First-principles data

| crystal | symmetry | functional | result |
|---|---|---|---|
| SrMg2F6 | Pnma | r²SCAN | density 3.63 g/cm³; energy above competing phases 12 meV/atom; cohesive energy 5.12 eV/atom |
| AuSbS2 | P3121 | r²SCAN | density 6.59 g/cm³; energy above competing phases 71 meV/atom; cohesive energy 3.13 eV/atom |
| Zn2Be7S8 | P-4m2 | r²SCAN | density 2.78 g/cm³; cohesive energy 4.18 eV/atom |
| CsMn4O8 | Cm | r²SCAN | density 5.45 g/cm³; energy above competing phases 55 meV/atom; cohesive energy 4.81 eV/atom |
| LiMgPdSn-type TiVCrAl | - | r²SCAN | density 4.88 g/cm³; energy above competing phases -67 meV/atom; cohesive energy 4.45 eV/atom |
| CoNi3Si8 | Pm-3m | r²SCAN | density 4.98 g/cm³; energy above competing phases -18 meV/atom; cohesive energy 5.07 eV/atom; states at Fermi level 0.14 per eV per atom |
| MgZn2O3 | Imm2 | r²SCAN | density 4.76 g/cm³; energy above competing phases 47 meV/atom; cohesive energy 4.23 eV/atom |
| ScNbN2 | I41/amd | r²SCAN | density 6.34 g/cm³; energy above competing phases 146 meV/atom; cohesive energy 6.74 eV/atom; states at Fermi level 0.25 per eV per atom |
| Mn8FeGe7N16 | I-4 | r²SCAN | density 5.47 g/cm³; energy above competing phases 28 meV/atom; cohesive energy 4.57 eV/atom; states at Fermi level 0.09 per eV per atom |
| Ag2BeSiTeSe3 | P1 | r²SCAN | density 5.40 g/cm³; cohesive energy 3.41 eV/atom |
| Ca2BeSi3 | P6/mmm | r²SCAN | density 2.45 g/cm³; energy above competing phases 7 meV/atom; cohesive energy 4.13 eV/atom; states at Fermi level 0.29 per eV per atom |
| SrLuNiH5 | P21/m | r²SCAN | density 6.29 g/cm³; energy above competing phases 37 meV/atom; cohesive energy 3.37 eV/atom |